Pd$_{3}$P$_{2}$S$_{8}$ in P-3m1
functional: HSE06, on the structure from r2SCAN+rVV10, of the electrons alone, at long wavelengths
Δn (HSE06): 0.088
n (HSE06): 2.404

chalcopyrite CuGaSe$_{2}$ in I-42d
functional: HSE06, on the structure from r2SCAN+rVV10, of the electrons alone, at long wavelengths
Δn (HSE06): 0.007
n (HSE06): 2.782
observed: size of the birefringence = 0.007 (ne > no), refractive index = 2.97 (single crystal, at 810 nm, at 1.53 eV)

CdAl$_{4}$As$_{4}$S in P1
functional: HSE06, on the structure from r2SCAN, of the electrons alone, at long wavelengths
Δn (HSE06): 0.054
n (HSE06): 2.784

BaAuO$_{2}$ in C2/m
functional: HSE06, on the structure from r2SCAN, of the electrons alone, at long wavelengths
Δn (HSE06): 0.402
n (HSE06): 2.214

Cu$_{4}$HfTe$_{4}$ in P-43m
functional: HSE06, on the structure from r2SCAN+rVV10, of the electrons alone, at long wavelengths
Δn (HSE06): 0.000
n (HSE06): 2.883

ordered GeSe$_{0.25}$S$_{0.75}$ in P-1
functional: HSE06, on the structure from r2SCAN+rVV10, of the electrons alone, at long wavelengths
Δn (HSE06): 0.130
n (HSE06): 3.282

yavapaiite-type BaHf(PO$_{4}$)$_{2}$
functional: HSE06, on the structure from r2SCAN, of the electrons alone, at long wavelengths
Δn (HSE06): 0.019
n (HSE06): 1.651

GaTiTaO$_{6}$ in P4$_{2}$nm
functional: HSE06, on the structure from r2SCAN, of the electrons alone, at long wavelengths
Δn (HSE06): 0.135
n (HSE06): 2.229

KCrO$_{3}$F in P1
functional: HSE06, on the structure from r2SCAN, of the electrons alone, at long wavelengths
Δn (HSE06): 0.077
n (HSE06): 1.568
observed: KCrO3F (tetragonal, I41/a): refractive index = 1.644 (single crystal, along c)

ordered Ge$_{0.5}$Si$_{0.5}$O$_{2}$ in I-4
functional: HSE06, on the structure from r2SCAN, of the electrons alone, at long wavelengths
Δn (HSE06): 0.007
n (HSE06): 1.521

Rb2Sb4S7 in P-1
functional: HSE06, on the structure from r2SCAN+rVV10, of the electrons alone, at long wavelengths
Δn (HSE06): 0.498
n (HSE06): 2.379

KSc$_{5}$Se$_{8}$ in C2/m
functional: HSE06, on the structure from r2SCAN+rVV10, of the electrons alone, at long wavelengths
Δn (HSE06): 0.248
n (HSE06): 2.557

ScGaO$_{3}$ in P6$_{3}$cm
functional: HSE06, on the structure from r2SCAN, of the electrons alone, at long wavelengths
Δn (HSE06): 0.010
n (HSE06): 1.969

Ba2ZnO3 in C2/c
functional: HSE06, on the structure from r2SCAN, of the electrons alone, at long wavelengths
Δn (HSE06): 0.040
n (HSE06): 1.946

K$_{2}$ZnO$_{2}$ in Ibam
functional: HSE06, on the structure from r2SCAN, of the electrons alone, at long wavelengths
Δn (HSE06): 0.099
n (HSE06): 1.705

HgP2 in P63/mmc
functional: HSE06, on the structure from r2SCAN+rVV10, of the electrons alone, at long wavelengths
Δn (HSE06): 1.018
n (HSE06): 4.429

AgBSe2 in I-42d
functional: HSE06, on the structure from r2SCAN+rVV10, of the electrons alone, at long wavelengths
Δn (HSE06): 0.132
n (HSE06): 2.740

NaAlTe2 in I4/mcm
functional: HSE06, on the structure from r2SCAN+rVV10, of the electrons alone, at long wavelengths
Δn (HSE06): 0.283
n (HSE06): 2.579

α-GeS
functional: HSE06, on the structure from r2SCAN+rVV10, of the electrons alone, at long wavelengths
Δn (HSE06): 0.136
n (HSE06): 3.192
observed: refractive index = 3.267 (at 589 nm)

In$_{2}$Ga$_{4}$O$_{9}$ in C2/m
functional: HSE06, on the structure from r2SCAN, of the electrons alone, at long wavelengths
Δn (HSE06): 0.059
n (HSE06): 1.910

CuAl3As2Se2 in P-4m2
functional: HSE06, on the structure from r2SCAN+rVV10, of the electrons alone, at long wavelengths
Δn (HSE06): 0.008
n (HSE06): 2.681

BaZn$_{2}$O$_{3}$ in Cmc2$_{1}$
functional: HSE06, on the structure from r2SCAN, of the electrons alone, at long wavelengths
Δn (HSE06): 0.026
n (HSE06): 1.915

Li$_{2}$W$_{2}$O$_{7}$ in P-1
functional: HSE06, on the structure from r2SCAN, of the electrons alone, at long wavelengths
Δn (HSE06): 0.188
n (HSE06): 1.828

pyrochlore Gd$_{2}$Ti$_{2}$O$_{7}$
functional: HSE06, on the structure from r2SCAN, of the electrons alone, at long wavelengths
Δn (HSE06): 0.000
n (HSE06): 2.233
observed: Gd2Ti2O7 (Fd-3m): refractive index = 2.34 (film, approximate)

SiAsS in P-1
functional: HSE06, on the structure from r2SCAN+rVV10, of the electrons alone, at long wavelengths
Δn (HSE06): 0.580
n (HSE06): 2.541

CuAlTe2 in I-42d
functional: HSE06, on the structure from r2SCAN, of the electrons alone, at long wavelengths
Δn (HSE06): 0.003
n (HSE06): 2.794
observed: refractive index = 3.3 (chalcopyrite)

Sn$_{2}$WO$_{5}$ in P2$_{1}$/c
functional: HSE06, on the structure from r2SCAN+rVV10, of the electrons alone, at long wavelengths
Δn (HSE06): 0.237
n (HSE06): 2.253